Calculated properties

Calculations on Ag2Se in Pn-3m with PBE+D3 yield an elastic constant C$_{11}$ of 41.89 GPa, an elastic constant C$_{12}$ of 42.88 GPa and an elastic constant C$_{44}$ of -1.78 GPa.
With PET-OMat-S (machine-learned potential), we obtain for TiNbRu$_{2}$ in P4/mmm a bulk modulus K of 217 GPa.
With PBE, we obtain for Ti3VSi8 in C222 a DOS near E$_{F}$ (about ±0.4 eV) of 0.318 states/eV per atom.
With MACE-MPA-0 (machine-learned potential), we obtain for TiNiAl$_{2}$ in Fm$\bar{3}$m a formation enthalpy of -0.34 eV/atom.
Calculations on HfSiO$_{4}$ in P6$_{3}$mc with AM05 yield a theoretical E$_{g}$ (direct) of 5.414 eV.
With r2SCAN, we obtain for TiO$_{2}$ in P4$_{2}$/nmc a ΔE relative to P21/c of 80.59 meV/atom.
With LAK, we obtain for La$_{4}$Y$_{2}$O$_{9}$ in C2/m (+3% biaxial strain in the (001) plane, other dimensions held) an effective mass of electrons of 1.23 m₀.
Calculations on Ti3Ta3C4Si2 in P3m1 (-1.6% biaxial strain in the (0001) plane) with PBE yield a V/N of 12.4 Å³/atom.